TiCu2Al (P4/mmm, tetragonal) was studied in LDA, where its net magnetization equals 0.0 μ_B/atom.
Within HSE06, Pt3PdFe4 (P4mm, tetragonal) is found to have a net magnetization of 1.8 μ_B/atom.
NaInMoF6 (P312) was studied in GGA-PBEsol, where its net magnetization equals 0.2 μ_B/atom.
CaRhCoP2 (I-4m2) (-0.75% biaxial strain in the (100) plane) was studied in GGA-PBEsol, where its net magnetization equals 0.1 μ_B/atom.
Within HSE06, Co6PtNi (C2/m, monoclinic) (-1.2% uniaxial strain along [100]) is found to have a net magnetization of 1.6 μ_B/atom.
Within GGA-PBEsol, PdPtNi6 (P-6m2, hexagonal) (spins ferromagnetic) is found to have a net magnetization of 0.6 μ_B/atom.
Within GGA-PBEsol, NaFeClBr3 (P1, triclinic) is found to have a net magnetization of 0.0 μ_B/atom.
Gd2MoO2 (I4/mmm, tetragonal) (+1% uniaxial strain along [001]) was studied in GGA-PBEsol, where its net magnetization equals 3.6 μ_B/atom.
FeIr4 (C2/m, monoclinic) (-3% biaxial strain in the (001) plane) was studied in GGA-PBEsol, where its net magnetization equals 0.0 μ_B/atom.
Within r²SCAN, BaTi2InO6 (Cm) is found to have a net magnetization of 0.1 μ_B/atom.
AgFeS2 (P6_3/mmc, hexagonal) was studied in GGA-PBEsol, where its net magnetization equals 0.2 μ_B/atom.
FeTlAl (I4mm, tetragonal) was studied in MGGAC, where its net magnetization equals 0.7 μ_B/atom.
LaNiO2 (P4/mmm, tetragonal) was studied in r²SCAN, where its net magnetization equals 0.2 μ_B/atom.
Rb2AuNiF6 (Fm-3m, cubic) was studied in AM05, where its net magnetization equals 0.1 μ_B/atom.
InFeIr2 (P4/mmm, tetragonal) (P4/mmm order with 67% unlike pairs) was studied in GGA-PBEsol, where its net magnetization equals 1.0 μ_B/atom.
Fe2MnPd (Fm-3m, cubic) (at 20 GPa) was studied in vdW-DF-cx, where its net magnetization equals 1.6 μ_B/atom.